Within r2SCAN, Na₂GaTeO₄F₃ in Imma (element: Na) is found to have a binding energy of the most weakly bound Na atom of 4.86 eV, a deinsertion voltage for the most easily removed sodium atom of 4.86 V, a volume occupied by the most loosely bound sodium atom of -2.2 Å³, a change in total magnetic moment of the cell on removing one Na atom of 1 μ_B and an onset potential for sodium extraction of 4.86 V. Na2Si(PO4)2 in P-3 (element: Na) was studied in r2SCAN, where its binding energy of the most weakly bound Na atom equals 4.80 eV, its deinsertion voltage for the most easily removed sodium atom equals 4.80 V, its volume occupied by the most loosely bound sodium atom equals 20.6 Å³ and its change in total magnetic moment of the cell on removing one Na atom equals 1 μ_B.